formula & symmetry & method & result \\
\hline
Ag$_{2}$Y$_{2}$Sr & P4/mbm, tetragonal & DFT (r2SCAN) & reflectivity at 450 nm 48 %; reflectivity at 550 nm 58 %; reflectivity at 633 nm 60 %; reflectivity at 650 nm 62 % \\
C$_{3}$H$_{10}$Br$_{3}$HgN & P2$_{1}$/c, monoclinic & r2SCAN+rVV10 & elastic constant C$_{44}$ 5.7 GPa; elastic constant C$_{55}$ 4.6 GPa; elastic constant C$_{66}$ 5.7 GPa; elastic constant C$_{15}$ 1.2 GPa; elastic constant C$_{25}$ 1.3 GPa; elastic constant C$_{35}$ 2.2 GPa \\
Ir$_{6}$CaSi$_{4}$ & P-6m2, hexagonal & DFT (r2SCAN) & N(E$_{F}$) 0.28 per eV per atom \\
BiTi$_{5}$ & P-62m, hexagonal & DFT (r2SCAN) & Bi-site V$_{zz}$ -10.1 ×10²¹ V/m²; Bi quadrupolar asymmetry parameter η$_{Q}$ 0.00; absolute value of eQV_zz/h at the bismuth nucleus 103 MHz; position of the highest-frequency peak in the bismuth NQR spectrum 17.2 MHz \\
Bi$_{2}$RuSc$_{6}$ & P-62m, hexagonal & DFT (r2SCAN) & Sc–Ru nearest-neighbor distance 2.69 Å; Sc–Bi nearest-neighbor distance 3.06 Å \\
Na$_{5}$At$_{4}$Cl & I4/mmm, tetragonal & r2SCAN shifted to the HSE06 gap + spin-orbit coupling & real part of the refractive index at 589 nm with the electric field perpendicular to c 2.05; refractive index n$_{c}$ at 589 nm 2.04 \\
Al$_{2}$Cu$_{4}$ZrSr & P-6m2, hexagonal & DFT (r2SCAN) & avg. Bader vol. (Sr) 20.2 Å3; avg. Bader vol. (Zr) 14.2 Å3; avg. Bader vol. (Cu) 20.8 Å3; avg. Bader vol. (Al) 12.7 Å3 \\
Co$_{9}$Nb$_{2}$Ta & R-3m, rhombohedral & DFT (r2SCAN) & J$_{s}$ 0.45 T; spin polarization ratio at the Fermi level -90 % \\
Zn$_{4}$RhNi$_{2}$ & I4/mmm, tetragonal & DFT (r2SCAN) & Drude plasma frequency 4.82 eV; rms band velocity at the Fermi level 5.84 ×10⁵ m/s; ρλ 13.4 ×10⁻¹⁶ Ω m²; minimum plasma frequency 4.05 eV; maximum plasma frequency 6.07 eV; ρ × λ (best axis) 8.62 ×10⁻¹⁶ Ω m² \\
RhFeHf$_{2}$ & P4/mmm, tetragonal & DFT (r2SCAN) & hafnium site moment -0.19 μ_B; iron site moment 1.53 μ_B; rhodium site moment 0.07 μ_B \\
Ru$_{4}$MgSb$_{12}$ & Im-3, cubic & DFT (r2SCAN) & Ru–Sb nearest-neighbor distance 2.63 Å; Mg–Sb nearest-neighbor distance 3.48 Å \\
AgZn2 & C2/m & DFT (r2SCAN) & real part of the dielectric function at 633 nm -10; ε$_{2}$ at 633 nm 17 \\
Co$_{2}$La$_{2}$SiC & Immm, orthorhombic & DFT (r2SCAN) & average QTAIM charge of La 1.44 e; average QTAIM charge of Co -0.43 e; average QTAIM charge of Si -0.62 e; average QTAIM charge of C -1.39 e \\
orthorhombic ruthenium ditelluride & - & DFT (r2SCAN) & Ru-site V$_{zz}$ -4.13 ×10²¹ V/m²; Ru quadrupolar asymmetry parameter η$_{Q}$ 0.60; absolute value of eQV_zz/h at the ruthenium nucleus 46.0 MHz; position of the highest-frequency peak in the ruthenium NQR spectrum 13.0 MHz; Te-site V$_{zz}$ 34.1 ×10²¹ V/m²; Te quadrupolar asymmetry parameter η$_{Q}$ 0.38 \\
Pt$_{6}$Sr$_{2}$Ge$_{3}$ & P-62m, hexagonal & DFT (r2SCAN) & wavelength of the dip in reflectivity 460 nm; reflectance R(λ$_{dip}$) 49 % \\
Y$_{5}$Te$_{6}$ & C2/m, monoclinic & r2SCAN+rVV10 & incompressibility 52 GPa \\